Simulation summary

compound & case & functional & remark & log10 of the forward rate constant (s⁻¹) from the ZPE-corrected barrier at 125 °C & log10 of the forward rate constant (s⁻¹) from the ZPE-corrected barrier at 400 °C & log10 of the backward rate constant in s⁻¹, including ZPE correction, at 125 °C & log10 of the backward rate constant in s⁻¹, including ZPE correction, at 400 °C \\
\hline
SiO2 on strained Si0.5Ge0.5(001), lattice-matched in-plane to Si & Si dangling bond (backed by two Si and one Ge, a model of the Pb1 centre) near the interface, 1.0 Å into the Si0.5Ge0.5 from interface 1, total charge 0, reaction: Si• + HCl → Si-Cl + H & r2SCAN + transition-state theory with a kT/h prefactor & one path at one site in one model; a route with other bond changes is lower; not checked against measurements & -5.2 & 2.4 & 9.3 & 11.0 \\
carbon dangling bond with three silicon back bonds near the interface between SiO2 and the polar surfaces of 4H-SiC & 0.8 Å into the 4H-SiC from interface 2, the C face, (000-1), of 4H-SiC against SiO2, total charge 0, reaction: C-H + HF → C-F + H2 & HSE06 + transition-state theory with a kT/h prefactor & one path at one site in one model; not checked against measurements & -50.9 & -24.6 & -25.5 & -9.6 \\
O-vacancy defect near the interface between SiO2 and Si(001) & 5.9 Å into the amorphous SiO2 from interface 1, total charge 0, reaction: Si-Si + HCl → Si-Cl + H-Si & HISS + transition-state theory with a kT/h prefactor & one path at one site in one model; an end point may not be fully relaxed; may include a change elsewhere in the stack; not checked against measurements & -13.2 & -2.3 & -7.3 & 1.2 \\
a Ga dangling bond (backed by two As and one O) near the interface of Al2O3 on cation-terminated In0.5Ga0.5As(001) & 0.5 Å into the In0.5Ga0.5As from interface 2, the lower cation-terminated (001) face of In0.5Ga0.5As against Al2O3, total charge -1, reaction: Ga-H + H in a bond of the channel → bare Ga + H2 & HISS + transition-state theory with a kT/h prefactor & one path at one site in one model; the bonds that change differ from those named; not checked against measurements & -0.1 & 5.5 & 4.9 & 8.4 \\